Computed values

Within DFT-PBEsol, ordered Cd₀.₂₅Zn₀.₇₅O (space group Amm2, orthorhombic) is found to have a lattice constant a of 3.305 Å, a lattice constant b of 7.863 Å, a lattice constant c of 8.285 Å, a density of 5.747 g/cm³ and a mean distance to the nearest neighbour of 1.983 Å.

ordered Mg₀.₅Zn₀.₅O (space group P3m1, trigonal) (+1% (0001) biaxial strain) was studied in DFT-PBE, where its lattice constant a equals 3.333 Å, its lattice constant c equals 5.152 Å, its density equals 4.077 g/cm³, its mean distance to the nearest neighbour equals 2.003 Å, its shortest distance from Zn to its first shell of neighbours equals 2.014 Å and its longest distance from Zn to its first shell of neighbours equals 2.016 Å.

K₂NaMnF₆ (space group I4/mmm, tetragonal) (-2.4% (001) biaxial strain) was studied in DFT-PBE, where its lattice constant a equals 5.737 Å, its lattice constant c equals 8.936 Å, its density equals 3.050 g/cm³, its mean distance to the nearest neighbour equals 2.159 Å, its shortest distance from Na to its first shell of neighbours equals 2.187 Å and its longest distance from Na to its first shell of neighbours equals 2.312 Å. Experiment gives unstrained K2NaMnF6 (tetragonal distorted elpasolite, I4/mmm) a = 5.778, c = 8.577 Å.

LiNiGe (space group Pnma) was studied in DFT-PBE, where its lattice constant a equals 6.651 Å, its lattice constant b equals 3.907 Å and its lattice constant c equals 6.575 Å.

BiRuFe₂O₆ (space group R3, rhombohedral) was studied in DFT-PBEsol (remark: not the ground state; doubtful: the run may have ended in a false, metastable or unconverged electronic or spin state), where its lattice constant a equals 5.262 Å, its lattice constant c equals 13.87 Å, its density equals 7.757 g/cm³, its mean distance to the nearest neighbour equals 1.986 Å, its shortest distance from O to its first shell of neighbours equals 1.938 Å and its longest distance from O to its first shell of neighbours equals 2.275 Å.

ZrPtSe4 (space group P2/m) was studied in PBE+D3(BJ), where its lattice constant a equals 5.891 Å, its lattice constant b equals 3.753 Å, its lattice constant c equals 6.038 Å, its density equals 7.500 g/cm³, its mean distance to the nearest neighbour equals 2.583 Å and its β of the conventional cell equals 92.98 °.

IrRhAl₂ (space group P4/mmm, tetragonal) (-1% (001) biaxial strain) was studied in DFT (r2SCAN), where its lattice constant a equals 2.954 Å, its lattice constant c equals 6.039 Å, its density equals 11.00 g/cm³, its mean distance to the nearest neighbour equals 2.573 Å, its shortest distance from Ir to its first shell of neighbours equals 2.588 Å and its longest distance from Ir to its first shell of neighbours equals 2.588 Å.

ZrTaCN (space group R3m, rhombohedral) (+1.5% (0001) biaxial strain) was studied in DFT-PBE, where its lattice constant a equals 3.257 Å, its lattice constant c equals 15.65 Å, its density equals 10.34 g/cm³, its mean distance to the nearest neighbour equals 2.257 Å, its shortest distance from Zr to its first shell of neighbours equals 2.305 Å and its longest distance from Zr to its first shell of neighbours equals 2.349 Å.

Hf₄Cr₅Mn₃ (space group P6₃/mmc, hexagonal) was studied in DFT-PBE, where its lattice constant a equals 5.017 Å and its lattice constant c equals 16.04 Å.

Within DFT-PBE, LaYAl₂O₆ (space group R32, rhombohedral) is found to have a lattice constant a of 5.364 Å, a lattice constant c of 13.01 Å, a density of 5.807 g/cm³, a mean distance to the nearest neighbour of 2.003 Å, a shortest distance from La to its first shell of neighbours of 2.409 Å and a longest distance from La to its first shell of neighbours of 2.409 Å.

Within DFT-PBE, SrCaPt6O8 (space group Pm-3) is found to have a lattice constant a of 5.886 Å, a density of 11.61 g/cm³ and a mean distance to the nearest neighbour of 2.140 Å.

Within DFT-PBE, CoAg (space group R-3m, rhombohedral) (at 3 gigapascals) is found to have a lattice constant a of 2.698 Å, a lattice constant c of 13.55 Å, a density of 9.725 g/cm³, a mean distance to the nearest neighbour of 2.698 Å, a shortest distance from Ag to its first shell of neighbours of 2.698 Å and a longest distance from Ag to its first shell of neighbours of 2.744 Å.